Simulation summary

Within ωB97X-D3(BJ), gaseous YCl3(OMe2)⁻ (doublet, anion of: trichloro(dimethyl ether)yttrium) is found to have a largest Cl-Y-O angle of 172 degrees.